Simulation summary

crystal	space group	system	functional	result
NbRhCo4	F-43m, No. 216	neutral Nb-on-Co antisite defect (Nb_Co), 24-site supercell, all Δμ = 0 relative to the elemental phases	GGA-PBEsol	defect formation energy 0.44 eV
8H-ZnS	P63mc	W substituting for Zn (site 4 of 4), 1 in 24	HSE	cell parameter a 3.839 Å; unit cell dimension c 25.11 Å; mean distance between the dopant and its 4 nearest neighbours 2.350 Å; relative change in volume per atom 0.324 %